First-principles data

[HISS+SOC] rhombohedral Sc₂Te₃ [R3̄c, no. 167], (0001) surface, film thickness 6.6 Å: ionization potential = 5.4 eV
[r2SCAN] trigonal LaYO₃ [P3m1, no. 156], neutral missing La atom, 30-site supercell, all Δμ = 0 relative to the elemental phases: formation energy = 13.6 eV
[LDA] MgLaSn [I4/mmm], (100) surface, 9.1 Å film: N(E) within ~0.2 eV of E_F = 0.786 states/eV per atom
[r2SCAN] tetragonal CaPtPdGa₂ [I4̄m2, no. 119]: length of lattice vector a = 4.188 Å, lattice parameter c = 10.61 Å
[MACE-MPA-0 (machine-learned potential)] LaMn12 [I4/mmm]: enthalpy of formation = 0.0 eV per atom
[MACE-MPA-0 (machine-learned potential)] Ta4WMo5 [P4/mmm]: enthalpy of formation = -0.2 eV per atom
[HSE06] CaAgGe2 [P21/m], (010) surface, 6.4 Å film: N(E) within ~0.2 eV of E_F = 0.228 states/eV per atom
[MACE-MPA-0 (machine-learned potential)] monoclinic FeCo₆NiPd [Cm, no. 8]: V/N = 12 Å3/atom
[r2SCAN] tetragonal CaRhIrSn₂ [P4/nmm, no. 129], (100) surface, film thickness 8.8 Å: vacuum work function = 4.1 eV
[HSE06] hexagonal ZrCu₃ [P6₃/mmc, no. 194], (0001) surface, film thickness 8.4 Å: vacuum work function = 4.1 eV
[MS-B86bl] rhombohedral FeNi₂GeO₆ [R3, no. 146], Sb incorporated on the Ge sublattice, 1-in-4 replacement: N(E) within ~0.4 eV of E_F = 0.244 states/eV per atom, near-E_F spin polarization = 83.56 %, net magnetic moment of the simulation cell (spin only) = 33 μ_B, maximum site-projected spin moment = 4.088 μ_B
[EV93] orthorhombic ordered GaP₀.₇₅As₀.₂₅ [Cmc2₁, no. 36], neutral missing As atom, 32-atom simulation cell: net magnetic moment of the simulation cell (spin only) = 0.918 μ_B, maximum site-projected spin moment = 0.131 μ_B
[LDA] cubic PdSe₂, (001) surface, film thickness 6.2 Å (remark: doubtful: it includes the strain energy of another functional's geometry): surface formation energy = 0.7 J/m²
[MVS] rhombohedral Ti₄CrN₅ [R3̄m, no. 166]: N(E) within ~0.4 eV of E_F = 0.386 states/eV per atom, near-E_F spin polarization = -3.47 %, maximum site-projected spin moment = 2.669 μ_B
[LDA] orthorhombic ZrTiAs₂TeSe [Imm2, no. 44] (remark: doubtful: it includes the strain energy of another functional's geometry): energy of mixing ΔE_mix (reference states: ZrTiAs₂Te₂ and ZrTiAs₂Se₂, both in space group Imm2) = 27.70 meV/atom
[r2SCAN] orthorhombic Y₂Pt₃PdGa₄ [C222, no. 21], Zn incorporated on the Ga sublattice (site 2 of 3), 1-in-12 replacement: N(E) within ~0.4 eV of E_F = 0.510 states/eV per atom
[PBEsol] La2Sc [R32], Sr substituting for La (next to 6 La and 6 Sc), 1 in 16: ΔE_sub = 0.6 eV
[PBEsol] trigonal Co₃AgCu₂ [P3m1, no. 156], (112̄0) surface, film thickness 5.1 Å: vacuum work function = 4.5 eV
[r2SCAN+D4] orthorhombic BaAgAuF₁₂ [Pmm2, no. 25] (remark: doubtful: it includes the strain energy of another functional's geometry): enthalpy of formation = -1.6 eV per atom
[r2SCAN+D3(BJ)] monoclinic ordered GaSe₀.₂₅S₀.₇₅ [C2/m, no. 12], Pb incorporated on the Ga sublattice (site 4 of 4), 1-in-24 replacement: length of lattice vector a = 15.88 Å, lattice parameter b = 3.658 Å, lattice parameter c = 12.68 Å, mean distance between the dopant and its 4 nearest neighbours = 2.718 Å, relative change in volume per atom = 1.874 %
[HSE06] trigonal Pb₂Bi₂S₃Po₂ [P3̄m1, no. 164], neutral missing S atom (next to 3 Bi and 3 Pb), 36-site supercell, all Δμ = 0 relative to the elemental phases (remark: doubtful: it includes the strain energy of another functional's geometry): formation energy = 2.1 eV
[HSEsol] trigonal Sc₃Ru₂Ir [P3̄m1, no. 164], (101̄0) surface, film thickness 11.7 Å: vacuum work function = 3.8 eV
[BEEF-vdW] GdSeO3Cl [Pnma], (010) surface, 3.5 Å film: maximum site-projected spin moment = 6.745 μ_B
[PBEsol] monoclinic In₂GaPAs₂ [Pm, no. 6] (remark: doubtful: the gap is so narrow that the bands may be crossed or inverted): computed energy band gap = 0.0 eV